DFT results

ordered CdSnSe₁.₇₅Te₀.₂₅ (Pmm2), fixed Cd₄Zn₄Se₇Te cell
functional: r2SCAN
density of states within about 0.4 eV of the Fermi energy: 0.295 states/eV per atom

Hg₂Pb₂Se₅Sn (R3m)
functional: r2SCAN
density of states within about 0.4 eV of the Fermi energy: 0.180 states/eV per atom

O₆TaTi₂ (P-31c)
functional: PBEsol
density of states within about 0.4 eV of the Fermi energy: 0.576 states/eV per atom
spin polarization near the Fermi level: 27.17 %
maximum spin magnetic moment on a single atom: 0.303 μB
relative energy vs. the P-31m ordering with 67% heteroatomic pairs: 51.70 meV/atom

In₃Mg₂MnS₈ (R-3m), under 1.5 GPa
functional: HLE17
density of states within about 0.4 eV of the Fermi energy: 0.161 states/eV per atom
spin polarization near the Fermi level: 95.41 %
maximum spin magnetic moment on a single atom: 4.210 μB

ordered Hf₂Fe₂IrRhAl₀.₅In₁.₅ (Fmm2)
functional: r²SCAN-L
density of states within about 0.4 eV of the Fermi energy: 0.333 states/eV per atom

YScZnIn (F-43m)
functional: PBEsol
density of states within about 0.4 eV of the Fermi energy: 0.695 states/eV per atom

Ni₆Ti₇ (R-3m), biaxial ε_∥ = +1.5%, (0001) plane
functional: BEEF-vdW
density of states within about 0.4 eV of the Fermi energy: 1.285 states/eV per atom

C₇Nb₂Ta₃V₂ (R3m)
functional: SG4
density of states within about 0.4 eV of the Fermi energy: 0.399 states/eV per atom

AuCu₅ (Pmmn), uniaxial strain ε = +1.5% along [001]
functional: r2SCAN
density of states within about 0.4 eV of the Fermi energy: 0.284 states/eV per atom
strain energy: 0.939 meV/atom
σ (uniaxial, tension positive): 1.840 GPa

Ni₃V₂Zn (P4/mmm)
functional: PBEsol
density of states within about 0.4 eV of the Fermi energy: 0.790 states/eV per atom

Au2GeSe3 (P31m)
functional: r2SCAN
density of states within about 0.4 eV of the Fermi energy: 0.491 states/eV per atom

V5Rh6Ni (Immm), -2% uniaxial strain along [100]
functional: r2SCAN
density of states within about 0.4 eV of the Fermi energy: 0.930 states/eV per atom
strain energy: 2.868 meV/atom
σ (uniaxial, tension positive): -3.302 GPa

AlMn₂Pd₃ (P4mm), ↑↓↑↓ spin stacking of (101) planes
functional: r2SCAN
density of states within about 0.4 eV of the Fermi energy: 0.396 states/eV per atom
maximum spin magnetic moment on a single atom: 4.034 μB

NbWMn4 (P-3m1)
functional: r²SCAN+SOC
remark: doubtful: the average over energy may be far from the value at the Fermi level itself, and can even change the other way
density of states within about 0.4 eV of the Fermi energy: 1.291 states/eV per atom

ordered TiSe₁.₂₅S₀.₇₅ (Pm)
functional: r²SCAN+rVV10
density of states within about 0.4 eV of the Fermi energy: 0.252 states/eV per atom

Al₃Au₈Mg₄Si (Pm-3m)
functional: HSE06
density of states within about 0.4 eV of the Fermi energy: 0.228 states/eV per atom